Simulation summary

SnHfS<sub>2</sub>Se<sub>2</sub>, Sb incorporated on the Sn sublattice (Sb<sub>Sn</sub>) in a sheet, with 16.7% antimony | PW91 | E<sub>vac</sub> − E<sub>F</sub> 6.1 eV
ZrHf<sub>2</sub>Se<sub>3</sub>Te<sub>3</sub> (space group Cm, no. 8), two-dimensional crystal, thickness 1 layer | r²SCAN | E<sub>vac</sub> − E<sub>F</sub> 4.9 eV
MgZn3O4 (space group P3m1), (11-20) surface, 4.9 Å film | PBE+D3(BJ) (remark: doubtful: it includes the strain energy of another functional's geometry) | surface energy γ 1.6 J/m^2
(101) Fe<sub>2</sub>B surface (space group I4/mcm, no. 140), 8.0 Å thick film | revPBE | electronic DOS in a window of about ±0.2 eV centered on the Fermi energy 0.761 states/eV per atom | spin polarization near E<sub>F</sub> -28.91 % | highest spin magnetic moment among all atomic sites 2.409 Bohr magnetons
Nb6AlSn (space group Pm-3) | r²SCAN | electronic DOS in a window of about ±0.4 eV centered on the Fermi energy 1.123 states/eV per atom
MoWSi<sub>4</sub> (space group P4/mmm, no. 123) | LDA | volume 13 Å³ per atom
GeSiO4 (space group P21/c), (010) surface, 6.6 Å film | revPBE+D3 | ionization potential 8.2 eV
GaYO<sub>3</sub> (space group R3c, no. 161) | LDA | orientationally averaged effective hole mass (harmonic average) 2.370 mₑ | G<sub>VRH</sub> 73.24 GPa | aggregate Young's modulus Y (VRH) 190.8 GPa | maximum zone-centre vibrational frequency of the computational cell 691.3 cm^-1 | VRH Poisson's ratio 0.302 | polycrystalline longitudinal sound velocity 6.425 km/s
4H-NbSe<sub>2</sub> | PBE+D3(BJ) (remark: doubtful) | electronic DOS in a window of about ±0.4 eV centered on the Fermi energy 0.705 states/eV per atom
Li2GaPTe (space group P4/mmm), (110) surface, 7.6 Å film | GGA-PBE | E<sub>vac</sub> − E<sub>F</sub> 4.4 eV
MgTa2O6 (space group P42/mnm), (001) surface, 18.4 Å film | RPBE (remark: doubtful: it includes the strain energy of another functional's geometry) | surface energy γ 1.7 J/m^2
CuFe2O4 (space group I41/amd), Au substituting for Cu, 1 in 4 | GGA-PBEsol | a 5.729 angstrom | c 8.204 angstrom | mean distance between the dopant and its 4 nearest neighbours 2.107 angstrom | volumetric strain based on volume per atom 3.050 %
(11-20) GaBSb<sub>2</sub> surface (space group R3m, no. 160), 6.0 Å thick film | SevenNet-0 (machine-learned potential) | surface energy γ 0.3 J/m^2
MoWS<sub>3</sub>Se (space group Cm, no. 8), two-dimensional crystal, thickness 1 layer | r2SCAN+D3(BJ) | enthalpy of formation -0.9 eV atom⁻¹
CoFeLi<sub>2</sub>O<sub>4</sub> (space group C2/m, no. 12) | MACE-MPA-0 (machine-learned potential) | minimum optical phonon frequency ω<sub>min</sub> at the Γ point (imaginary modes negative) 149.2 cm^-1
half-Heusler ZnLiAs | PET-OMat-S (machine-learned potential) | volume 18 Å³ per atom